Simulation summary

At the r²SCAN+rVV10 level, AsBa₂BiEu₂O in I4mm shows a Eu atomic magnetic moment μ(Eu) of 6.65 μB, a Bi atomic magnetic moment μ(Bi) of -0.05 μB, an As atomic magnetic moment μ(As) of -0.07 μB and an O atomic magnetic moment μ(O) of -0.08 μB. At the r²SCAN+rVV10 level, La2MgN in R3m shows a real part of the dielectric function at 633 nm of -5.6 and an imaginary permittivity ε″ at 633 nm of 9.8. According to r²SCAN, AlCuPt₂ in P4/mmm has a plasma frequency of 4.31 eV, a Fermi-surface rms average of v_F of 7.42 ×10⁵ m/s, a resistivity–mean free path product (ρλ) of 20.5 ×10⁻¹⁶ Ω m², a lowest plasma frequency ω_p of 3.79 eV, a largest principal plasma frequency of 5.18 eV and a ρ × λ (best axis) of 15.5 ×10⁻¹⁶ Ω m². At the r²SCAN+rVV10 level, Cs₃GaS₈U₃ in R-3m shows a closest U–S contact distance of 2.70 angstrom, a closest Ga–S contact distance of 2.88 angstrom and a closest Cs–S contact distance of 3.45 angstrom.